Simulation summary

Within PBEsol+D3(BJ), the rhombohedral ordered Zn0.5Hg0.5Te(11-20) surface (R3m, #160) (11.3 Å film) is found to have a conduction band minimum below the vacuum level of 4.25 eV. Within GGA-PBEsol, triclinic MgH2WO5 (P-1, #2) is found to have an effective mass of electrons of 2.95 m_e. the monoclinic KSbSe2(001) surface (P2/c, #13) (18.8 Å film) was studied in PET-OMat-S+D3(BJ) (machine-learned potential), where its surface energy γ equals 0.29 J/m². the rhombohedral ordered Mg0.5Zn0.5O(11-20) surface (R3m, #160) (8.2 Å film) was studied in WC, where its VBM depth below vacuum equals 5.61 eV.